{"compound": "Au1 Mo1 Zr2", "space_group": "P4/mmm, No. 123", "method": "AM05", "density of states within about 0.4 eV of the Fermi level [states/eV per atom]": 0.804}
{"compound": "Ag1 Ti1 Zr1", "system": "(100) film, about 9 Å thick, with Li for the outermost Ag", "method": "LDA", "calculated band gap [eV]": 0.00}
{"compound": "(11-20) Al2 Ga2 La1 Y1 surface", "space_group": "P-3m1, No. 164", "system": "4.3 Å film", "method": "HSE06", "calculated band gap [eV]": 0.00}
{"compound": "Cd3 S3 Te1 Zn1", "space_group": "P1, No. 1", "system": "Sb at the Cd position (site 2 of 6), 1 in 12", "method": "LDA", "remark": "doubtful", "net spin moment of the cell [μB]": 0.500, "largest spin moment on one atom [μB]": 0.238}
{"compound": "Al2 Cu2 Ni1", "space_group": "R3m, No. 160", "system": "Sn at the Al position (next to 6 Al and 6 Cu), 1 in 14", "method": "r2SCAN+rVV10", "density of states within about 0.4 eV of the Fermi level [states/eV per atom]": 0.466}
{"compound": "Cr5 V3", "space_group": "P4/mmm, No. 123", "method": "MS-B86bl", "density of states within about 0.2 eV of the Fermi level [states/eV per atom]": 0.613}
{"compound": "stannite Cu2HgGeTe4", "space_group": "I-42m", "system": "(100) surface, 9.2 Å film", "method": "PBEsol", "surface energy [J/m²]": 0.53}
{"compound": "(001) α-sodium metavanadate surface", "space_group": "C2/c, No. 15", "system": "11.1 Å film", "method": "MACE-MPA-0 (machine-learned potential)", "surface energy [J/m²]": 0.48}
{"compound": "Ta2WMo3N4", "space_group": "P4mm", "method": "BEEF-vdW", "density of states within about 0.2 eV of the Fermi level [states/eV per atom]": 0.304}
{"compound": "Se8 Ta1 Zr3", "system": "neutral Zr vacancy (site 2 of 2) in a sheet, 36-atom cell, from the pure elements", "method": "HSE06", "remark": "doubtful: it includes the strain energy of another functional's geometry", "formation energy [eV]": 6.45}
{"compound": "Mo5 Sc1", "space_group": "Cmmm, No. 65", "method": "PBEsol", "density of states within about 0.4 eV of the Fermi level [states/eV per atom]": 0.634}
{"compound": "(001) rock-salt strontium sulfide surface", "system": "12.0 Å film", "method": "PBEsol", "surface energy [J/m²]": 0.44}
{"compound": "(001) Nb8 Pd1 surface", "space_group": "Fmmm, No. 69", "system": "6.9 Å film", "method": "HSE06", "remark": "doubtful: it includes the strain energy of another functional's geometry", "surface energy [J/m²]": 2.73}
{"compound": "TiZrTaSe6", "system": "Cd substituting for Ti in a sheet, 1 in 4", "method": "MACE-MPA-0 (machine-learned potential)", "substitution energy [eV]": 2.90}
{"compound": "germanium nitride (Ge3N4)", "space_group": "P31c, No. 159", "system": "vanadium at the Ge position (site 2 of 2), 1 in 12", "method": "PBEsol", "net spin moment of the cell [μB]": 1, "largest spin moment on one atom [μB]": 0.735}
{"compound": "(001) Mn1 Pd10 surface", "space_group": "C2/m, No. 12", "system": "11.8 Å film", "method": "HSE06", "work function [eV]": 4.65}
{"compound": "C1 N2 Nb2 V1", "space_group": "Pm, No. 6", "system": "B at the C position (site 1 of 2), 1 in 4", "method": "r2SCAN", "lattice constant a [Å]": 5.879, "lattice constant b [Å]": 2.800, "lattice constant c [Å]": 7.736, "mean distance from the doped site to its 6 nearest neighbours [Å]": 2.215, "change in volume per atom [%]": 0.968}
{"compound": "Al2 S2 Se1", "space_group": "Cc, No. 9", "method": "HSE06", "density [g/cm³]": 2.822, "mean distance to the nearest neighbour [Å]": 2.251, "lattice constant a [Å]": 6.662, "lattice constant b [Å]": 11.26, "lattice constant c [Å]": 6.653, "β of the conventional cell [°]": 111.6}
{"compound": "ordered Cd0.5Hg0.5O", "space_group": "Pmmn, No. 59", "method": "MACE-MPA-0 (machine-learned potential)", "remark": "doubtful: it includes the strain energy of another functional's geometry", "formation energy [eV per atom]": -0.69}
{"compound": "Al3 As6 Ga1 In2", "space_group": "P1, No. 1", "system": "Ge at the Ga position, 1 in 4", "method": "r2SCAN+SOC", "remark": "doubtful: it includes the strain energy of another functional's geometry", "substitution energy [eV]": 1.60}
{"compound": "(010) As2 In3 Sb1 surface", "space_group": "Cmc2_1, No. 36", "system": "11.4 Å film", "method": "HISS+SOC", "calculated smallest direct gap [eV]": 1.233}
{"compound": "(010) F6 Sr1 Zn2 surface", "space_group": "C2/m, No. 12", "system": "8.0 Å film", "method": "HSE06", "calculated smallest direct gap [eV]": 6.867}
{"compound": "BiGaSnTe", "space_group": "R3m", "system": "neutral Bi-on-Ga antisite, 28-atom cell", "method": "HSE06+D3(BJ)", "density of states within about 0.4 eV of the Fermi level [states/eV per atom]": 0.035}
{"compound": "O1 Si1 Ti3", "space_group": "Cmcm, No. 63", "system": "As at the Si position, 1 in 6", "method": "vdW-DF3-opt2", "remark": "doubtful: it includes the strain energy of another functional's geometry", "substitution energy [eV]": -0.20}